- GaAlP2 in P-4m2, no. 115: r2SCAN net magnetization 0.00 μ_B/atom
- Ni2OsIr2 in C2/m, (112) surface, no spin: r2SCAN work function φ 5.43 eV
- silicon telluride (Si2Te3) in R3, no. 146, temperature: 300: Boltzmann equation in r2SCAN lattice thermal conductivity anisotropy ratio κ_max/κ_min at 300 K (BTE, r2SCAN) 1.20, average phonon linewidth-to-frequency ratio at 300 K from the Boltzmann transport equation with r2SCAN 1.89 %, relative coherence contribution to the lattice thermal conductivity at 300 K (BTE, r2SCAN) 13.84 %
- sodium peroxide (Na2O2) in P-62m, no. 189: r2SCAN harmonic vibrational heat capacity per unit volume at 298 K calculated with r2SCAN 2.86 MJ/(m³·K)
- Sr4CdSi7 in P-6m2, no. 187, spin-orbit: if heavy: r2SCAN r2SCAN logarithmically averaged phonon energy ħω_log, with the spin-orbit coupling correction if any 13.6 meV, clean-limit λL (r2SCAN, SOC-corrected where applicable) 76 nm, r2SCAN superconducting coherence length in the clean limit, including any spin-orbit correction 49 nm, relative spread of the superconducting gap over the Fermi surface (r2SCAN, with any SOC correction) 46 %, λ⟨ω²⟩ (r2SCAN, with any SOC correction) 360 meV²
- Pd3As2Se4 in C2/c, no. 15: HSE06 calculated bandgap 1.08 eV
- Cu2CoAlO4 in P-3m1, (01-12) surface, no spin: r2SCAN surface energy per unit area 1.75 J m⁻²
- hafnium monosulfide (HfS) in P63/mmc, no. 194: r2SCAN mass per unit volume 10.06 g/cc, energy relative to competing phases 302 meV/atom, cohesive energy per atom 6.04 eV atom⁻¹, density of states at the Fermi level 0.24 per eV per atom
- SnGe2N2 in Cmc21, no. 36, temperature: 300: HSE06 BTE-predicted c-direction phonon thermal conductivity κph at 300 K in HSE06 30.50 W/(m K), increase in lattice thermal conductivity on isotopic purification at 300 K (HSE06) 6.3 %
- CaMg2Pd in Cmcm: r2SCAN mass per unit volume 3.51 g/cc, energy relative to competing phases -10 meV/atom, cohesive energy per atom 2.88 eV atom⁻¹, density of states at the Fermi level 0.54 per eV per atom
- Ag6SiO4(SO4) in I41/amd, no. 141: r2SCAN+rVV10 incompressibility 94 GPa
- NaScTi2O6 in R3, no. 146: PBE0 net magnetization 0.00 μ_B/atom
- LaCrOS2 in Pnma, no. 62: r2SCAN G-modulus 53 GPa, tensile modulus 134 GPa
- TiGeWO6 in P1, no. 1: r2SCANh atomic volume 11.8 Å³ per atom
- CoPt3 in Cmmm, double counting: fixed, bands: pbesol, kelvin: 600: PBEsol+DMFT at 600 K with a fixed double counting (remark: with mostly assumed scattering) DMFT power factor in the paramagnetic state at 600 K 0.7 μW/(cm K²), electronic thermal conductivity κe in the paramagnetic state at 600 K from DMFT 58.5 W/(m K)
- barium polonide (BaPo) in P63/mmc, no. 194: r2SCAN+rVV10 net magnetization 0.00 μ_B/atom
- CaNiPb3 in Pm-3m, no. 221: r2SCAN mass per unit volume 8.61 g/cc, energy relative to competing phases 246 meV/atom, cohesive energy per atom 3.12 eV atom⁻¹, density of states at the Fermi level 0.28 per eV per atom
- Nb3VB8 in P6/mmm, no. 191: r2SCAN G-modulus 215 GPa, tensile modulus 518 GPa
- Li4TaNb3O12 in R3, no. 146: HSE06 HSE06 BTE lattice thermal conductivity κL in the best-conducting direction at 300 K 3.50 W/(m K)
- GdLu3O6 in Ibca, no. 73, (100) slab: r2SCAN surface energy per unit area 2.41 J m⁻²
- Mn2Ge in P-62m, no. 189: r2SCAN largest atom-resolved magnetic moment 3.41 μ_B, saturation magnetization 1.73 T, absolute DOS spin polarization at EF 61 %, E(lowest non-FM order) − E(FM) 58 meV per magnetic atom
- spinel magnesium cobaltite, temperature: 300: Boltzmann equation in r2SCAN+U+rVV10 r2SCAN+U+rVV10 mean lattice thermal conductivity κl at 300 K 70.0 W/(m K), minimum over directions of the lattice thermal conductivity κl at 300 K from Boltzmann transport using r2SCAN with a Hubbard U correction 70.02 W/(m K), ratio of maximum to minimum directional lattice thermal conductivity at 300 K from the Boltzmann transport equation with r2SCAN+U 1.00, average phonon linewidth-to-frequency ratio at 300 K from the Boltzmann transport equation with r2SCAN+U 0.40 %, coherence fraction κC/κL at 300 K (r2SCAN+U, BTE) 2.00 %
- Ag5Ta3F20 in Cmm2, no. 35: a calculation of effective masses (r2SCAN on HSE06's structure, without spin-orbit coupling) electron effective mass for density of states calculations 1.05 m₀, hole density-of-states effective mass 4.59 m₀, mean hole effective mass mh* 3.05 m₀, smallest splitting between the lowest and next conduction bands near the conduction band minimum 0.22 eV, electron effective mass in the lightest direction 0.69 m₀, largest principal value of the conduction-band effective mass tensor 8.48 m₀
- LiCr(CO3)2 in R-3, no. 148: r2SCAN+U (remark: the magnetic order is undecided) largest atom-resolved magnetic moment 2.48 μ_B, saturation magnetization 0.39 T, E(lowest non-FM order) − E(FM) 0.0 meV per magnetic atom